orthorhombic Rb2TeSe2 in Cmc21 by r2SCAN+rVV10 => hole effective mass in the heaviest direction 2.03 m0, vertical energy spacing from the valence band edge to the next band below 0.55 eV, smallest splitting between the lowest and next conduction bands near the conduction band minimum 0.31 eV, smallest separation ΔE_min to the next band for near-edge hole states 0.27 eV